Computed values

r²SCAN gives a Sc_Hf-Y_Hf pair in monoclinic hafnium(IV) oxide (in its lowest form at each charge) (remark: not checked against measurements) a relaxation volume of the defect with charge 0 of 8.8 Å^3, a rate of change of formation energy with (001) in-plane biaxial tensile strain at charge 0 of -141 meV/% and a formation energy change per unit tensile strain under [100] uniaxial stress, defect charge 0 of -81 meV/%.